Within r²SCAN, trigonal Cs7Ag4 (space group P-3m1, trigonal) is found to have a mass density of 2.48 g/cc and an E_coh of 1.41 eV per atom. rhombohedral GaGe2As (space group R3m, rhombohedral) was studied in r²SCAN, where its mass density equals 5.26 g/cc, its formation energy ΔE_cp relative to the most competing phases equals 38 meV per atom and its E_coh equals 3.56 eV per atom. Within r2SCAN+U, cubic KSrIrWO6 (space group F-43m, cubic) is found to have a mass density of 8.11 g/cc. hexagonal Ba3GaN3 (space group P63/m, hexagonal) was studied in r²SCAN, where its mass density equals 5.43 g/cc, its formation energy ΔE_cp relative to the most competing phases equals -11 meV per atom and its E_coh equals 4.02 eV per atom. orthorhombic Sr2ScGaO5 (space group Ima2, orthorhombic) was studied in r²SCAN, where its mass density equals 4.82 g/cc, its formation energy ΔE_cp relative to the most competing phases equals -29 meV per atom and its E_coh equals 5.82 eV per atom. Within r²SCAN, YHfONS (space group P3m1) is found to have a mass density of 7.19 g/cc, a formation energy ΔE_cp relative to the most competing phases of 79 meV per atom and an E_coh of 6.89 eV per atom. hexagonal In2Ga2GeO5N2 (space group P63mc, hexagonal) was studied in r²SCAN, where its mass density equals 6.65 g/cc, its formation energy ΔE_cp relative to the most competing phases equals 52 meV per atom and its E_coh equals 4.58 eV per atom. Within r2SCAN+U, Cu3O4 (space group P4/mnc) is found to have a mass density of 5.33 g/cc and a formation energy ΔE_cp relative to the most competing phases of 113 meV per atom. Within r²SCAN, Ta3Re2Au5 (space group P4/mmm) is found to have a mass density of 18.49 g/cc, a formation energy ΔE_cp relative to the most competing phases of 68 meV per atom, an E_coh of 5.77 eV per atom and a density of states at the Fermi level of 0.44 per eV per atom. tetragonal V5Ge3 (space group I4/mcm, tetragonal) was studied in GGA-PBEsol, where its mass density equals 7.33 g/cc, its formation energy ΔE_cp relative to the most competing phases equals -26 meV per atom and its density of states at the Fermi level equals 0.59 per eV per atom. Nb3WTe6Se2 (space group Imm2) was studied in vdW-DF3-opt2, where its mass density equals 7.81 g/cc, its formation energy ΔE_cp relative to the most competing phases equals 53 meV per atom and its density of states at the Fermi level equals 0.71 per eV per atom. orthorhombic Ge3Se2S (space group Pnma, orthorhombic) was studied in r2SCAN+rVV10, where its mass density equals 4.94 g/cc, its formation energy ΔE_cp relative to the most competing phases equals 29 meV per atom and its E_coh equals 3.68 eV per atom. Within GGA-PBEsol, Ta2Nb2V7Ge (space group P-3m1) is found to have a mass density of 9.23 g/cc, a formation energy ΔE_cp relative to the most competing phases of -5 meV per atom and a density of states at the Fermi level of 0.81 per eV per atom. rhombohedral ZnSc8Hf3Zr4N16 (space group R-3m, rhombohedral) was studied in r²SCAN, where its mass density equals 6.97 g/cc, its formation energy ΔE_cp relative to the most competing phases equals 28 meV per atom, its E_coh equals 6.75 eV per atom and its density of states at the Fermi level equals 0.18 per eV per atom. orthorhombic ordered LuI2.5Cl0.5 (space group F222, orthorhombic) was studied in r²SCAN, where its mass density equals 3.91 g/cc, its formation energy ΔE_cp relative to the most competing phases equals 23 meV per atom and its E_coh equals 3.74 eV per atom. Within r²SCAN, tetragonal ZnVN2 (space group I-42d, tetragonal) is found to have a mass density of 5.25 g/cc, a formation energy ΔE_cp relative to the most competing phases of 99 meV per atom and an E_coh of 4.62 eV per atom.